DFT results

| compound | symmetry | theory | remark | E_form [eV per atom] | experimental value |
|---|---|---|---|---|---|
| MgCd4Te5 | R3m | PET-MAD-S 1.6 (machine-learned potential) | - | -0.7 | - |
| trigonal Sc2InY3N6 | P-3m1, No. 164 | PET-OMAD-S+D3(BJ) (machine-learned potential) | - | -1.7 | - |
| Sn6GeSi3 | R3m | GGA-PBEsol | - | 0.1 | - |
| Ca2AuAs | R3m | r²SCAN+D3(BJ) | doubtful: it includes the strain energy of another functional's geometry | -1.0 | - |
| orthorhombic SnO2 | Pnma, No. 62 | optB88-vdW | doubtful: it includes the strain energy of another functional's geometry | -1.8 | SnO2 (tetragonal, P42/mnm): formation enthalpy = -577.6 kJ/mol (298.15 K) |
| tetragonal NbGe2 | I4/mmm, No. 139 | mBEEF | - | -0.3 | NbGe2 (hexagonal, P6222): formation enthalpy = -87.1 kJ/mol (298 K, derived from disproportionation temperature and thermodynamic data) |
| cubic NiAlP | F-43m, No. 216 | PET-OMat-S (machine-learned potential) | - | -0.5 | - |
| orthorhombic Ag2CuIn | Pmmm, No. 47 | BEEF-vdW | - | 0.0 | - |